Calculated properties

At the LAK level, the Zn_Ga defect (site 4 of 5) in indium gallium phosphide In2Ga5P7 (space group R3m) (20% Zn) shows a calculated widest gap near the Fermi level of 1.136 eV and a calculated gap between filled and empty levels of 0.000 eV.
According to PBEsol+D4, InGaTe2 (space group P63mc) (remark: doubtful: the gap is so narrow that the bands may be crossed or inverted) has a calculated band gap of 0.02 eV.
According to revPBE, the N_O defect (next to 1 Hf and 2 Ti) in ordered Hf0.5Ti0.5O2 (space group Cm) (12.5% N) has a net spin moment of the cell of 1 μB and a largest spin moment on one atom of 0.693 μB.
At the DFT (PBE) level, the Pb_Se⁰ defect in Pb3HgSeTe3 (space group Amm2) (32-atom cell, from the pure elements) (remark: doubtful: it includes the strain energy of another functional's geometry) shows a formation energy of 1.98 eV.
According to DFT (PBE), tetragonal WO3 (space group P4/ncc) has a formation energy of -2.16 eV/atom. When WO3 (P21/c) is measured, the formation enthalpy is -201.45 kcal/mol (298 K, yellow form).
At the DFT (PBE) level, a (001) film of SrLaI4 (about 9 Å thick, with Se for the outermost I) shows a work function of 3.48 eV.
At the PET-OMat-S (machine-learned potential) level, the bismuth antimonide BiSb3 (space group Fm-3m) (remark: doubtful: the cell and its end members may not have kept one structure) shows an energy of mixing from Sb and Bi in the Im-3m structure of 6.860 meV/atom.
According to PET-OMAD-S (machine-learned potential), ordered Zn0.5Cd0.5O(110) (space group P4/mmm) (9.0 Å film) has a surface energy of 0.46 J/m2.
At the GFN1-xTB (tight binding) level, ordered Si0.75Ge0.25 (space group P-4m2) shows a shear modulus (Hill average) of 42.94 GPa, a Young's modulus (Hill average) of 109.5 GPa, an energy of mixing from Si and Ge in the Fd-3m structure of -71.56 meV/atom, a Poisson's ratio (Hill average) of 0.275, a longitudinal speed of sound in a polycrystal of 6.920 km/s and a transverse speed of sound in a polycrystal of 3.856 km/s.
According to hybrid DFT (HSE06), InGaAlBP4 (space group Cm) (remark: doubtful: it includes the strain energy of another functional's geometry) has an energy of mixing from Ga2AlBP4 and In2AlBP4 in the Cm structure of 6.008 meV/atom.
At the SevenNet-l3i5+D3(BJ) (machine-learned potential) level, rutile GeO2(110) (space group P4_2/mnm) (6.3 Å film) shows a surface energy of 0.99 J/m2.
At the MACE-MPA-0 (machine-learned potential) level, the Te_Se⁰ defect in a sheet of ordered ZrSSe0.5Te0.5 (36-atom cell, from the pure elements) shows a formation energy of 0.60 eV.
According to PET-OMAD-S (machine-learned potential), the As_Si defect (next to 6 Li, 1 Si and 3 Zn) in lithium zinc silicide Li2ZnSi3 (space group Cm) (1 in 12) has a substitution energy of -0.41 eV.
According to HSE06@PBE, ordered Ga0.75Al0.25N(010) (space group Cm) (6.3 Å film) has a calculated band gap of 3.42 eV. In the lab, Ga0.75Al0.25N (alloy, amorphous) shows an optical gap of 4.1 eV (film, from transmission cutoff near 300 nm, UV-visible transmission).
According to optB88-vdW, a two-dimensional (2D) nanosheet of NbZrS2Te2 (space group P2/m) (2 layers) has a work function of 4.96 eV.
At the PET-OMat-S (machine-learned potential) level, CdSiCTe (space group P3m1) shows a formation energy of 0.63 eV/atom.